DFT results

## amorphous Ga-Zn oxide (Ga:Zn = 2:1), O atom (bonded to 1 Ga and 2 Zn; 2.98 Å from the defect) at interstitial H (charge -1; as H on metal; nearest metals Ga at 1.6 Å, Zn at 1.8 Å, Zn at 3.0 Å, Ga at 3.4 Å and Ga at 3.4 Å)
r²SCAN results
remark: not checked against measurements; a learned potential made the glass; usually not the lowest form at this charge; without the cell's charged background, about 0.2 eV higher per unit of positive charge; with the core hole its sign may differ
initial-state O 1s core-level shift (CLS) from the mean O binding energy in the defect-free film: -0.65 eV
initial-state chemical shift of the O 1s XPS binding energy from the same atom's defect-free value: -0.23 eV

## amorphous In-Ga-Zn oxide (In:Ga:Zn = 10:1:1), O atom (bonded to 4 In; 3.41 Å from the defect) (the lower in shift of 2 such) at an O vacancy (charge +2; the missing O was bonded to 2 In and 1 Zn; nearest metals Zn at 2.2 Å, In at 2.3 Å, In at 2.9 Å, Ga at 3.0 Å and In at 3.6 Å)
r²SCAN results
remark: not checked against measurements; a learned potential made the glass; without the cell's charged background, about 0.2 eV higher per unit of positive charge; with the core hole its sign may differ
initial-state O 1s core-level shift (CLS) from the mean O binding energy in the defect-free film: 0.33 eV
initial-state chemical shift of the O 1s XPS binding energy from the same atom's defect-free value: 0.00 eV

## a-InZnO (In:Zn = 1:2), O atom (bonded to 4 Zn; 3.06 Å from the defect) at an O vacancy holding one H (charge +1; as H on metal; the missing O was bonded to 4 Zn; nearest metals Zn at 1.8 Å, Zn at 1.8 Å, Zn at 2.0 Å, Zn at 2.4 Å and Zn at 3.1 Å)
r²SCAN results
remark: not checked against measurements; a learned potential made the glass; without the cell's charged background, about 0.2 eV higher per unit of positive charge; with the core hole its sign may differ
initial-state O 1s core-level shift (CLS) from the mean O binding energy in the defect-free film: 0.03 eV
initial-state chemical shift of the O 1s XPS binding energy from the same atom's defect-free value: 0.10 eV

## a-InGaO (In:Ga = 1:5), O atom (bonded to 3 Ga; 2.71 Å from the defect) at interstitial H (charge -1; as H on metal; nearest metals Ga at 1.6 Å, In at 2.1 Å, Ga at 3.0 Å, Ga at 3.0 Å and Ga at 3.3 Å)
r²SCAN results
remark: not checked against measurements; a learned potential made the glass; usually not the lowest form at this charge; without the cell's charged background, about 0.2 eV higher per unit of positive charge; with the core hole its sign may differ
initial-state O 1s core-level shift (CLS) from the mean O binding energy in the defect-free film: -0.53 eV
initial-state chemical shift of the O 1s XPS binding energy from the same atom's defect-free value: 0.01 eV

## amorphous In-Ga-Zn-O (In:Ga:Zn = 1:2:1), O atom (bonded to 2 Ga and 1 Zn; 3.59 Å from the defect) at an O vacancy (charge 0; the missing O was bonded to 1 In, 1 Ga and 1 Zn; nearest metals Ga at 1.7 Å, In at 1.8 Å, Zn at 1.9 Å, Ga at 3.7 Å and In at 4.0 Å)
r²SCAN results
remark: not checked against measurements; a learned potential made the glass; with the core hole its sign may differ
initial-state O 1s core-level shift (CLS) from the mean O binding energy in the defect-free film: -0.22 eV
initial-state chemical shift of the O 1s XPS binding energy from the same atom's defect-free value: 0.01 eV

## a-GaZnO (Ga:Zn = 5:1), O atom (bonded to 2 Ga and 1 Zn; 3.99 Å from the defect) at interstitial H (charge +1; as a hydroxyl; nearest metals Ga at 2.3 Å, Ga at 2.4 Å, Ga at 2.6 Å, Zn at 2.6 Å and Ga at 3.1 Å)
r²SCAN results
remark: not checked against measurements; a learned potential made the glass; without the cell's charged background, about 0.2 eV higher per unit of positive charge; with the core hole its sign may differ
initial-state O 1s core-level shift (CLS) from the mean O binding energy in the defect-free film: 0.05 eV
initial-state chemical shift of the O 1s XPS binding energy from the same atom's defect-free value: 0.02 eV

## a-GaZnO (Ga:Zn = 1:1), O atom (neighbours Ga at 1.83 Å (which has 4 O), Zn at 1.89 Å (4 O), Zn at 1.90 Å (4 O)), defect-free, quenched sample 3
r²SCAN results
remark: not checked against measurements; a learned potential made the glass
initial-state O 1s core-level shift (CLS) from the mean O binding energy in the defect-free film: -0.21 eV

## a-InGaO (In:Ga = 3:1), O atom (neighbours In at 2.11 Å (which has 5 O), In at 2.14 Å (5 O), In at 2.25 Å (5 O), In at 2.55 Å (5 O); 2.35 Å from the defect) at an O vacancy (charge +2; the missing O was bonded to 3 In; nearest metals In at 2.2 Å, In at 2.3 Å, In at 2.4 Å, Ga at 3.6 Å and Ga at 3.8 Å)
r²SCAN results
remark: not checked against measurements; a learned potential made the glass; includes a lasting rearrangement of the glass; without the cell's charged background, about 0.2 eV higher per unit of positive charge; with the core hole its sign may differ
initial-state O 1s core-level shift (CLS) from the mean O binding energy in the defect-free film: 1.01 eV
initial-state chemical shift of the O 1s XPS binding energy from the same atom's defect-free value: 0.78 eV

## a-InZnO (In:Zn = 1:1), O atom (bonded to 3 In; 3.71 Å from the defect) at interstitial H (charge -1; as a hydroxyl; nearest metals Zn at 2.6 Å, Zn at 2.6 Å, In at 2.7 Å, In at 2.7 Å and Zn at 3.0 Å)
r²SCAN results
remark: not checked against measurements; a learned potential made the glass; it may ionize in a larger cell; metals trap two of the electrons, and in HSE06 such forms are almost never as stable as charge +1; includes a lasting rearrangement of the glass; without the cell's charged background, about 0.2 eV higher per unit of positive charge; with the core hole its sign may differ
initial-state O 1s core-level shift (CLS) from the mean O binding energy in the defect-free film: -0.38 eV
initial-state chemical shift of the O 1s XPS binding energy from the same atom's defect-free value: -0.31 eV

## amorphous In-Ga-Zn-O (In:Ga:Zn = 4:1:1), O atom (bonded to 1 In, 1 Ga and 1 Zn; 3.92 Å from the defect) at an O vacancy (charge 0; the missing O was bonded to 2 In, 1 Ga and 1 Zn; nearest metals Zn at 1.7 Å, Ga at 2.0 Å, In at 2.4 Å, In at 2.6 Å and Ga at 3.2 Å)
r²SCAN results
remark: not checked against measurements; a learned potential made the glass; with the core hole its sign may differ
initial-state O 1s core-level shift (CLS) from the mean O binding energy in the defect-free film: -0.20 eV
initial-state chemical shift of the O 1s XPS binding energy from the same atom's defect-free value: -0.05 eV

## amorphous In-Ga-Zn-O (In:Ga:Zn = 3:1:2), O atom (bonded to 1 In, 1 Ga and 2 Zn; 3.33 Å from the defect) at an O vacancy (charge 0; the missing O was bonded to 1 In and 2 Zn; nearest metals Zn at 1.7 Å, Zn at 1.8 Å, In at 1.8 Å, In at 3.2 Å and Ga at 3.5 Å)
r²SCAN results
remark: not checked against measurements; a learned potential made the glass; with the core hole its sign may differ
initial-state O 1s core-level shift (CLS) from the mean O binding energy in the defect-free film: 0.48 eV
initial-state chemical shift of the O 1s XPS binding energy from the same atom's defect-free value: 0.05 eV

## amorphous In-Ga-Zn oxide (In:Ga:Zn = 2:1:3), O atom (bonded to 2 In, 1 Ga and 1 Zn; to 2 In and 1 Zn without the defect; 3.67 Å from the defect) at interstitial H (charge -1; as H on metal; nearest metals Zn at 1.5 Å, Zn at 1.8 Å, Zn at 1.9 Å, Zn at 2.9 Å and Zn at 3.4 Å)
r²SCAN results
remark: not checked against measurements; a learned potential made the glass; usually not the lowest form at this charge; includes a lasting rearrangement of the glass; without the cell's charged background, about 0.2 eV higher per unit of positive charge; with the core hole its sign may differ
initial-state O 1s core-level shift (CLS) from the mean O binding energy in the defect-free film: -0.55 eV
initial-state chemical shift of the O 1s XPS binding energy from the same atom's defect-free value: -0.57 eV

## a-GaZnO (Ga:Zn = 1:2), O atom (of a hydroxyl; neighbours Ga at 1.92 Å (which has 4 O), Zn at 2.01 Å (4 O), Zn at 2.28 Å (5 O); H at 1.025 Å; 1.02 Å from the defect) at interstitial H (charge +1; as a hydroxyl; nearest metals Ga at 2.2 Å, Ga at 2.4 Å, Zn at 2.5 Å, Zn at 2.7 Å and Zn at 2.9 Å)
r²SCAN results
remark: not checked against measurements; a learned potential made the glass; without the cell's charged background, about 0.2 eV higher per unit of positive charge; with the core hole its sign may differ
initial-state O 1s core-level shift (CLS) from the mean O binding energy in the defect-free film: 0.64 eV
initial-state chemical shift of the O 1s XPS binding energy from the same atom's defect-free value: 1.44 eV

## amorphous In-Ga oxide (In:Ga = 2:1), O atom (bonded to 2 In and 1 Ga; 3.09 Å from the defect) at an O vacancy (charge +2; the missing O was bonded to 3 Ga; nearest metals Ga at 2.2 Å, Ga at 2.5 Å, Ga at 2.6 Å, Ga at 2.8 Å and Ga at 3.1 Å)
r²SCAN results
remark: not checked against measurements; a learned potential made the glass; the structure isn't a minimum in HSE06; without the cell's charged background, about 0.2 eV higher per unit of positive charge; with the core hole its sign may differ
initial-state O 1s core-level shift (CLS) from the mean O binding energy in the defect-free film: 0.54 eV
initial-state chemical shift of the O 1s XPS binding energy from the same atom's defect-free value: 0.17 eV

## amorphous Ga2O3, O atom (bonded to 3 Ga; 2.48 Å from the defect) at interstitial H (charge +1; as a hydroxyl; nearest metals Ga at 2.3 Å, Ga at 2.6 Å, Ga at 2.7 Å, Ga at 2.7 Å and Ga at 2.9 Å)
r²SCAN results
remark: not checked against measurements; a learned potential made the glass; without the cell's charged background, about 0.2 eV higher per unit of positive charge; with the core hole its sign may differ
initial-state O 1s core-level shift (CLS) from the mean O binding energy in the defect-free film: -0.57 eV
initial-state chemical shift of the O 1s XPS binding energy from the same atom's defect-free value: 0.14 eV

## amorphous InGaZnO4, O atom (neighbours Ga at 1.82 Å (which has 4 O), Ga at 1.89 Å (4 O), In at 2.12 Å (6 O); 2.58 Å from the defect) at interstitial H (charge -1; as H on metal; nearest metals Ga at 1.7 Å, Zn at 1.7 Å, Zn at 2.7 Å, Ga at 3.3 Å and Ga at 3.3 Å)
r²SCAN results
remark: not checked against measurements; a learned potential made the glass; usually not the lowest form at this charge; includes a lasting rearrangement of the glass; without the cell's charged background, about 0.2 eV higher per unit of positive charge; with the core hole its sign may differ
initial-state O 1s core-level shift (CLS) from the mean O binding energy in the defect-free film: -0.34 eV
initial-state chemical shift of the O 1s XPS binding energy from the same atom's defect-free value: -0.43 eV

## amorphous In-Ga-Zn-O (In:Ga:Zn = 5:1:3), O atom (bonded to 3 In; 2.87 Å from the defect) at interstitial H (charge -1; as H on metal; nearest metals In at 1.8 Å, In at 1.9 Å, Zn at 2.7 Å, Zn at 3.4 Å and In at 3.4 Å)
r²SCAN results
remark: not checked against measurements; a learned potential made the glass; usually not the lowest form at this charge; includes a lasting rearrangement of the glass; without the cell's charged background, about 0.2 eV higher per unit of positive charge; with the core hole its sign may differ
initial-state O 1s core-level shift (CLS) from the mean O binding energy in the defect-free film: -0.59 eV
initial-state chemical shift of the O 1s XPS binding energy from the same atom's defect-free value: -0.06 eV

## a-InZnO (In:Zn = 2:1), O atom (bonded to 4 In; 3.71 Å from the defect) at interstitial H (charge +1; as a hydroxyl; nearest metals In at 2.7 Å, In at 2.8 Å, Zn at 2.8 Å, In at 2.9 Å and In at 3.1 Å)
r²SCAN results
remark: not checked against measurements; a learned potential made the glass; without the cell's charged background, about 0.2 eV higher per unit of positive charge; with the core hole its sign may differ
initial-state O 1s core-level shift (CLS) from the mean O binding energy in the defect-free film: 0.76 eV
initial-state chemical shift of the O 1s XPS binding energy from the same atom's defect-free value: 0.11 eV

## amorphous In-Ga-Zn oxide (In:Ga:Zn = 3:2:1), O atom (bonded to 3 In and 1 Ga; 3.40 Å from the defect) at interstitial H (charge +1; as a hydroxyl; nearest metals Ga at 2.4 Å, Ga at 2.6 Å, Ga at 2.6 Å, In at 2.6 Å and In at 2.9 Å)
r²SCAN results
remark: not checked against measurements; a learned potential made the glass; without the cell's charged background, about 0.2 eV higher per unit of positive charge; with the core hole its sign may differ
initial-state O 1s core-level shift (CLS) from the mean O binding energy in the defect-free film: 0.11 eV
initial-state chemical shift of the O 1s XPS binding energy from the same atom's defect-free value: 0.21 eV

## amorphous In-Ga-Zn oxide (In:Ga:Zn = 2:1:2), O atom (bonded to 2 In and 1 Zn; 2.77 Å from the defect) at interstitial H (charge -1; as H on metal; nearest metals Zn at 1.6 Å, Ga at 1.8 Å, In at 2.8 Å, In at 3.1 Å and In at 3.3 Å)
r²SCAN results
remark: not checked against measurements; a learned potential made the glass; usually not the lowest form at this charge; without the cell's charged background, about 0.2 eV higher per unit of positive charge; with the core hole its sign may differ
initial-state O 1s core-level shift (CLS) from the mean O binding energy in the defect-free film: -0.38 eV
initial-state chemical shift of the O 1s XPS binding energy from the same atom's defect-free value: -0.09 eV

## amorphous In-Ga-Zn-O (In:Ga:Zn = 5:1:6), O atom (bonded to 1 In and 2 Zn; 2.79 Å from the defect) at an O vacancy (charge +2; the missing O was bonded to 3 In and 1 Ga; nearest metals In at 2.4 Å, In at 2.5 Å, Ga at 2.6 Å, In at 2.8 Å and Zn at 3.4 Å)
r²SCAN results
remark: not checked against measurements; a learned potential made the glass; without the cell's charged background, about 0.2 eV higher per unit of positive charge; with the core hole its sign may differ
initial-state O 1s core-level shift (CLS) from the mean O binding energy in the defect-free film: -0.39 eV
initial-state chemical shift of the O 1s XPS binding energy from the same atom's defect-free value: 0.15 eV

## amorphous Ga-Zn oxide (Ga:Zn = 1:5), O atom (of a hydroxyl; neighbours Ga at 1.85 Å (which has 4 O), Zn at 1.93 Å (4 O); H at 1.012 Å; 1.01 Å from the defect) at interstitial H (charge -1; as a hydroxyl; nearest metals Ga at 2.2 Å, Ga at 2.5 Å, Zn at 2.6 Å, Zn at 2.6 Å and Zn at 2.9 Å)
r²SCAN results
remark: not checked against measurements; a learned potential made the glass; it may ionize in a larger cell; metals trap two of the electrons, and in HSE06 such forms are almost never as stable as charge +1; without the cell's charged background, about 0.2 eV higher per unit of positive charge; with the core hole its sign may differ
initial-state O 1s core-level shift (CLS) from the mean O binding energy in the defect-free film: 0.45 eV
initial-state chemical shift of the O 1s XPS binding energy from the same atom's defect-free value: 0.77 eV

## amorphous In-Ga-Zn-O (In:Ga:Zn = 2:3:1), O atom (bonded to 1 In and 2 Ga; 3.29 Å from the defect) at an O vacancy holding two H (charge +2; as one H on metal and a hydroxyl; the missing O was bonded to 1 In and 2 Ga; nearest metals Ga at 1.8 Å, In at 2.2 Å, Ga at 2.5 Å, Ga at 3.4 Å and Ga at 3.8 Å)
r²SCAN results
remark: not checked against measurements; a learned potential made the glass; without the cell's charged background, about 0.2 eV higher per unit of positive charge; with the core hole its sign may differ
initial-state O 1s core-level shift (CLS) from the mean O binding energy in the defect-free film: -0.27 eV
initial-state chemical shift of the O 1s XPS binding energy from the same atom's defect-free value: -0.04 eV

## amorphous In-Ga-Zn-O (In:Ga:Zn = 2:1:1), O atom (neighbours In at 2.00 Å (which has 4 O), In at 2.08 Å (6 O), In at 2.14 Å (4 O); 3.24 Å from the defect) at an O vacancy holding one H (charge -1; as H on metal; the missing O was bonded to 3 In and 1 Zn; nearest metals Zn at 1.7 Å, In at 1.9 Å, In at 2.0 Å, In at 2.4 Å and Ga at 3.7 Å)
r²SCAN results
remark: not checked against measurements; a learned potential made the glass; it may ionize in a larger cell; metals trap two of the electrons, and in HSE06 such forms are almost never as stable as charge +1; without the cell's charged background, about 0.2 eV higher per unit of positive charge; with the core hole its sign may differ
initial-state O 1s core-level shift (CLS) from the mean O binding energy in the defect-free film: -0.71 eV
initial-state chemical shift of the O 1s XPS binding energy from the same atom's defect-free value: -0.57 eV